Simulation summary

KSbO3 [R-3] | rev-vdW-DF2 | calculated density: 4.44 g/cm^3 | formation energy ΔE_cp relative to the most competing phases: -84 meV atom⁻¹
RbLiZnO2 [C2/c] | r²SCAN | calculated density: 4.67 g/cm^3 | formation energy ΔE_cp relative to the most competing phases: 34 meV atom⁻¹ | cohesive energy (E_coh): 3.55 eV/atom
RhIn3 [P4_2/mnm] | r²SCAN | calculated density: 8.37 g/cm^3 | formation energy ΔE_cp relative to the most competing phases: -47 meV atom⁻¹ | cohesive energy (E_coh): 3.55 eV/atom | density of states at the Fermi level: 0.19 per eV per atom
Mo2BC [Cmcm] | r²SCAN | calculated density: 8.62 g/cm^3 | formation energy ΔE_cp relative to the most competing phases: 62 meV atom⁻¹ | cohesive energy (E_coh): 6.53 eV/atom | density of states at the Fermi level: 0.36 per eV per atom [experiment: density = 8.74 g/cm³ (from unit cell)]
Ba2Ni2Ga3Ge [Cm] | r²SCAN | calculated density: 6.41 g/cm^3 | formation energy ΔE_cp relative to the most competing phases: 52 meV atom⁻¹ | cohesive energy (E_coh): 3.71 eV/atom | density of states at the Fermi level: 0.50 per eV per atom
Ti3C2P2 [P-3m1] | r²SCAN | calculated density: 4.34 g/cm^3 | formation energy ΔE_cp relative to the most competing phases: 189 meV atom⁻¹ | cohesive energy (E_coh): 5.99 eV/atom | density of states at the Fermi level: 0.31 per eV per atom
Cu2ZrTe3 [C2/m] | r2SCAN+rVV10 | calculated density: 6.70 g/cm^3 | formation energy ΔE_cp relative to the most competing phases: -35 meV atom⁻¹ | cohesive energy (E_coh): 4.22 eV/atom
rammelsbergite (NiAs2) [Pnnm] | r²SCAN | calculated density: 7.10 g/cm^3 | formation energy ΔE_cp relative to the most competing phases: -55 meV atom⁻¹ | cohesive energy (E_coh): 3.74 eV/atom | density of states at the Fermi level: 0.39 per eV per atom [experiment: density = 7.088 g/cm³ (marcasite, 298 K)]
KYS2 [R-3m] | r²SCAN | calculated density: 3.08 g/cm^3 | formation energy ΔE_cp relative to the most competing phases: -211 meV atom⁻¹ | cohesive energy (E_coh): 4.91 eV/atom
Yb2Pd2Cd [P4/mbm] | r2SCAN+rVV10 | calculated density: 10.46 g/cm^3 | formation energy ΔE_cp relative to the most competing phases: 3 meV atom⁻¹ | cohesive energy (E_coh): 3.69 eV/atom | density of states at the Fermi level: 1.65 per eV per atom
Ba2Rh3Ir [R-3m] | GGA-PBEsol | calculated density: 10.99 g/cm^3 | density of states at the Fermi level: 1.34 per eV per atom
Ba2As [I4/mmm] | r2SCAN+rVV10 | calculated density: 5.22 g/cm^3 | formation energy ΔE_cp relative to the most competing phases: 65 meV atom⁻¹ | density of states at the Fermi level: 0.52 per eV per atom
V3PN [Cmcm] | r²SCAN | calculated density: 5.99 g/cm^3 | formation energy ΔE_cp relative to the most competing phases: 17 meV atom⁻¹ | cohesive energy (E_coh): 5.49 eV/atom | density of states at the Fermi level: 0.63 per eV per atom
chalcopyrite ZnSiAs2 | r²SCAN | calculated density: 4.71 g/cm^3 | formation energy ΔE_cp relative to the most competing phases: -106 meV atom⁻¹ | cohesive energy (E_coh): 3.25 eV/atom [experiment: density = 4.7 g/cm³ (chalcopyrite)]
TmRhSi3 [Cmmm] | r²SCAN | calculated density: 6.85 g/cm^3 | density of states at the Fermi level: 0.358 per eV per atom
H2O [Pn-3m] | r²SCAN | calculated density: 2.45 g/cm^3 | formation energy ΔE_cp relative to the most competing phases: 305 meV atom⁻¹ | cohesive energy (E_coh): 3.24 eV/atom [experiment: H2O (ice, P63/mmc): density = 917 kg/m³ (273 K), cohesive energy = 977.22 kJ/mol (270 K, enthalpy of atomisation from thermochemical data)]
Mn7Hg2Al10 [P4/nmm] | r²SCAN | calculated density: 6.03 g/cm^3 | cohesive energy (E_coh): 3.35 eV/atom | density of states at the Fermi level: 0.396 per eV per atom
Ga3AlSbAs3 [P63mc] | r2SCAN+rVV10 | calculated density: 5.04 g/cm^3 | formation energy ΔE_cp relative to the most competing phases: 40 meV atom⁻¹ | cohesive energy (E_coh): 3.49 eV/atom
CaCo3Ru3P4 [P-6m2] | GGA-PBEsol | calculated density: 7.74 g/cm^3 | density of states at the Fermi level: 0.50 per eV per atom
layered LiNbO2 | r²SCAN | calculated density: 5.75 g/cm^3 | cohesive energy (E_coh): 6.03 eV/atom
Sr2CaTeO6 [R-3] | r²SCAN | calculated density: 5.22 g/cm^3 | formation energy ΔE_cp relative to the most competing phases: 7 meV atom⁻¹ | cohesive energy (E_coh): 5.11 eV/atom
TiIr [Cmcm] | GGA-PBE | calculated density: 12.79 g/cm^3 | cohesive energy (E_coh): 7.09 eV/atom | density of states at the Fermi level: 0.67 per eV per atom
NaNi2MnO6 [C2] | r²SCAN | calculated density: 4.17 g/cm^3 | formation energy ΔE_cp relative to the most competing phases: 3 meV atom⁻¹ | cohesive energy (E_coh): 4.55 eV/atom
Ca2TiS4 [Cmmm] | r²SCAN | calculated density: 2.53 g/cm^3